Calculated properties

formula & space group & case & functional & result \\
\hline
HfZr₂S₃Se₃ & P3m1 & - & HSE06 & computed minimum vertical band gap 2.022 eV; directional harmonic mean hole mass ⟨1/mh*⟩⁻¹ 0.330 mₑ \\
ZrSn₂S₄Se₂ & Cm & +0.75% biaxial strain in the (010) plane & r²SCAN+D3(BJ) & computed minimum vertical band gap 1.250 eV \\